* La₂CI₂ in P3̄m1, no. 164: r²SCAN+D4 volume 32.1 Å³/atom
* ZnBe2I4Br2 in P42/m: G0W0@r²SCAN (with r²SCAN's spin-orbit coupling added) calculated least direct gap by G0W0 with spin-orbit coupling 5.42 eV, calculated excess of the least direct gap over the band gap by G0W0 with spin-orbit coupling 0.00 eV
* Cd6Se5Br2 in I-4m2: r²SCAN+D4 exfoliation energy 10.4 meV/Å²
* AcF3 in P63/mmc: HSE06 hybrid DFT calculated least direct gap 9.10 eV
* PbGeBr₂Cl₂ in P2₁, no. 4: rev-vdW-DF2 density 5.13 g/cm³, energy above competing phases 22 meV/atom
* YSi in Pnma: PBEsol, quasi-harmonic to first order mean linear thermal expansion at 300 K by PBEsol 8.1 10⁻⁶/K, mean linear thermal expansion from 300 to 1000 K by PBEsol 8.7 10⁻⁶/K, mean Grüneisen parameter at 300 K by PBEsol 1.14, thermal pressure coefficient at 300 K by PBEsol 1.84 MPa/K
* brannerite-type cadmium metavanadate: r²SCAN+rVV10 magnetic moment 0.00 μB/atom
* 1T-zirconium disulphide: r²SCAN with independent particles and r²SCAN's gap, at long wavelengths long-wave birefringence by independent particles 0.487, long-wave refractive index by independent particles 2.91 [expt.: refractive index = 3.14 (at 589 nm, middle principal value)]